crystal & symmetry & system & functional & result & experiment \\
\hline
Ti2Ni3Cu3 & R32 & - & DFT (r2SCAN) & shear modulus of elasticity 57 GPa; elastic modulus (E) 155 GPa & - \\
YAsTe & Pnma, orthorhombic & - & r²SCANh & calculated minimum direct energy gap 0.66 eV; calculated band gap in the presence of spin-orbit coupling 0.61 eV; mass density 6.36 g/cc; E$_{compound}$ − E$_{competing}$ phases -7 meV per atom & - \\
Pb$_{3}$Sb$_{8}$ & R-3m, rhombohedral & - & r²SCAN+rVV10 & width of the energy window where the principal components of Re ε differ in sign 0.00 eV; C* (CIE L*C*h) 1; lightness in CIE L*a*b* colour space 91; a* (+ red, − green) -1; CIE b* 0.0; minimum plasma energy over polarizations 1.82 eV & - \\
MoLi$_{3}$O$_{4}$ & P-1, triclinic & - & DFT (r2SCAN) & total magnetic moment per atom 0.00 μB/atom & - \\
W$_{4}$Gd$_{2}$O$_{15}$ & P2$_{1}$/c, monoclinic & - & harmonic phonons (r²SCAN+U, with PBEsol+U's Born charges) & lowest ω$_{opt}$(Γ) (r2SCAN+U, < 0 if imaginary) 41 cm⁻¹; highest Γ-point phonon frequency without LO-TO splitting (r2SCAN+U) 1008 cm⁻¹; lowest phonon frequency at cell-doubling wave vectors (r2SCAN+U, negative if imaginary) 30 cm⁻¹; lowest phonon frequency ω$_{min}$ in r2SCAN+U (negative if imaginary, otherwise set to 0) 0 cm⁻¹; highest r2SCAN+U phonon frequency 1010 cm⁻¹; ⟨ω$_{ph}$⟩ (r2SCAN+U) 375 cm⁻¹ & - \\
Cd$_{2}$Rb$_{2}$Si$_{2}$O$_{7}$ & C2/c, monoclinic & - & r²SCAN+rVV10 & mass density 4.26 g/cc; E$_{compound}$ − E$_{competing}$ phases 22 meV per atom; cohesion energy 4.91 eV/atom & - \\
Zn2TiON2 & P63mc & - & DFT (r2SCAN) & shear modulus of elasticity 55 GPa; elastic modulus (E) 149 GPa & - \\
stannane & C2/c, monoclinic & - & hybrid DFT (HSE06) & calculated minimum direct energy gap 6.35 eV; calculated band gap in the presence of spin-orbit coupling 5.94 eV & - \\
Sc$_{4}$Th & Cmmm, orthorhombic & - & DFT (r2SCAN) & bulk modulus 54 GPa & - \\
Y3CoO6 & Cmc21 & - & r²SCAN, for one domain at 0 K & abs(d$_{33}$) 0.6 pC/N & - \\
Zr4CuO2 & Cmcm & (130) surface & DFT (r2SCAN) & work function φ 3.37 eV & - \\
CdI2-type platinum diselenide & - & - & the single-layer tool (HSE06, on r²SCAN+D3's structure) & E$_{g}$ (HSE06, freestanding monolayer) 1.93 eV & - \\
ZrHf$_{7}$O$_{16}$ & I-4m2, tetragonal & - & r²SCAN+rVV10 & mass density 10.03 g/cc; E$_{compound}$ − E$_{competing}$ phases 39 meV per atom; cohesion energy 7.92 eV/atom & - \\
K$_{8}$As$_{2}$Te & Immm, orthorhombic & - & r²SCAN+rVV10 & total magnetic moment per atom 0.00 μB/atom & - \\
Sc$_{2}$N & Fd-3m, cubic & - & r²SCAN+rVV10, from the optical spectrum & plasma frequency of the conduction electrons 3.04 eV & - \\
copper titanate & P-1, triclinic & - & r²SCAN+U & mass density 5.04 g/cc; E$_{compound}$ − E$_{competing}$ phases 40 meV per atom & - \\
Fe$_{3}$Cu$_{2}$S$_{10}$ & P1, triclinic & - & DFT (r2SCAN) & bulk modulus 120 GPa & - \\
CaCr$_{2}$O$_{9}$P$_{2}$ & Pnma, orthorhombic & - & r²SCAN+U & bulk modulus 109 GPa & - \\
chalcopyrite ZnSiAs2 & I-42d & - & strained cells' levels (r²SCAN, without spin-orbit coupling) & deformation potential E$_{def}$ of the valence band 1.7 eV & - \\
wurtz-stannite copper zinc silicon sulfide & - & gap: HSE06, wavelength: 1550, thickness: 500 & r²SCAN+rVV10 with independent particles and HSE06's gap, at 1550 nm & n at 1550 nm (for ħω < direct E$_{g}$) 2.52; birefringence at 1550 nm (if below the direct band gap) 0.077 & - \\
Zn$_{5}$Cr(010) & Cmmm, orthorhombic & - & DFT (r2SCAN) & work function φ 4.35 eV & - \\
NiPd3Si4 & P21/m & - & DFT (r2SCAN) & bulk modulus 167 GPa & - \\
Tb2Pt3Al5 & Cmc21 & - & DFT (r2SCAN) & mass density 9.54 g/cc; E$_{compound}$ − E$_{competing}$ phases 31 meV per atom; electronic density of states at the Fermi level N(E$_{F}$) 0.44 per eV per atom & - \\
L21 GaNi$_{2}$Sc & - & - & DFT (r2SCAN) & lowest principal value of ρ$_{e}$-ph at 300 K from the r2SCAN functional 19.88 μΩ·cm; phonon-limited mass resistivity at 300 K 142.8 μΩ cm g/cm³ & - \\
ZrCeSrBaO$_{6}$ & P2$_{1}$, monoclinic & - & DFT (r2SCAN) & V/N 15.5 Å³/atom & - \\
CoSmGe & Pnma, orthorhombic & - & DFT (r2SCAN) & mass density 8.42 g/cc; E$_{compound}$ − E$_{competing}$ phases 59 meV per atom; electronic density of states at the Fermi level N(E$_{F}$) 0.66 per eV per atom & - \\
Ba$_{3}$Gd$_{2}$O$_{7}$ & C2/m, monoclinic & - & DFT (r2SCAN) & largest site-resolved magnetic moment 6.82 μ_B; saturation magnetisation μ_0M_s 0.00 T; magnetic energy difference ΔE = E$_{other}$ − E$_{FM}$ (lowest-energy other order) -1 meV per magnetic atom & - \\
In2TiF6 & P-3m1 & - & HSE06+D3 & highest Γ-point phonon frequency without LO–TO splitting (HSE06) 629 cm⁻¹ & - \\
Ag$_{4}$Pt$_{3}$ & R-3m, rhombohedral & - & DFT (r2SCAN) & V/N 16.1 Å³/atom & - \\
scrutinyite-type tin dioxide & - & - & Boltzmann equation in r²SCAN+rVV10 & fractional contribution of intermode tunnelling to κ$_{ph}$ at T = 300 K from the phonon Boltzmann equation in r2SCAN 0.89 %; κ$_{L}$,max/κ$_{L}$,min at 300 K (r2SCAN, BTE) 1.27; smallest principal value of the lattice thermal conductivity tensor at 300 K from the Boltzmann transport equation with r²SCAN 25.11 W m-1 K-1; mean relative phonon linewidth at 300 K (BTE, r2SCAN) 0.68 %; r²SCAN+rVV10 κ$_{l}$,avg at T = 300 K 28.14 W m-1 K-1 & SnO2 (P42/mnm): thermal conductivity = 0.311 W/(cm K) (ceramic, 315 K, 98 wt% SnO2, bulk density 6.5 g/cm3) \\
rock-salt vanadium carbide & - & - & DFT (r2SCAN) & relative width of the superconducting gap distribution on the Fermi surface (r2SCAN functional) 60 %; r2SCAN superconducting coherence length in the clean limit 18 nm; London magnetic penetration depth of the defect-free crystal from r2SCAN 44 nm; r2SCAN-calculated λ × mean-squared phonon energy 1402 meV²; Allen-Dynes logarithmic average frequency ω$_{ln}$ calculated with the r2SCAN functional 28.1 meV & - \\
ordered chalcopyrite zinc tin phosphide & - & - & AMSET without the carriers' screening of phonons (r²SCAN's bands fitted to HSE06's, with spin-orbit coupling) & polar optical phonon (POP) fraction of intrinsic hole scattering at 600 K 85 %; best-to-worst-axis S²σ ratio at 600 K from AMSET, at the hole concentration that maximises the best-axis S²σ 1.1; doping-optimised p-type AMSET power factor along the most favourable axis at 600 K 53.7 μW/(cm K²); AMSET electrical conductivity at 600 K for a hole concentration of 10¹⁹ cm⁻³ 92 S/cm; hole mobility at p = 10¹⁹ cm⁻³ and 600 K (AMSET) 57 cm² V⁻¹ s⁻¹ & - \\